Simulation summary

According to HSE06, orthorhombic ordered Ga0.5Al1.5O3 in #51 has a mean atomic volume of 9.6 Å³ per atom.
According to r2SCAN, BaTiTeO6 in P312 has a mean atomic volume of 15.1 Å³ per atom.